Compound & Case & Functional & Remark & Total cross section for ionization by electron impact at 70 eV [Å²] & Total cross section for ionization by electron impact at 100 eV [Å²] & Total cross section for ionization by electron impact at 200 eV [Å²] & Total cross section for ionization by electron impact at 500 eV [Å²] & Total cross section for ionization by electron impact at 1000 eV [Å²] \\
\hline
gaseous HMe-amd & name: N,N'-dimethylacetamidine & binary-encounter-Bethe (BEB) theory on G0W0 levels//ωB97X-D3(BJ) & not checked against measurements & 16.2 & 15.8 & 12.6 & 7.39 & 4.48 \\
gaseous SbH2(NEt2) & name: (diethylamido)dihydridoantimony & binary-encounter-Bethe (BEB) theory on Hartree-Fock orbitals with an ωB97M-V threshold & not checked against measurements & 18.3 & 17.5 & 13.6 & 7.84 & 4.71 \\
gaseous NbOCl2 & name: dichlorooxoniobium & binary-encounter-Bethe (BEB) theory on G0W0 levels//ωB97X-D3(BJ) & not checked against measurements & 12.5 & 12.2 & 9.76 & 5.75 & 3.49 \\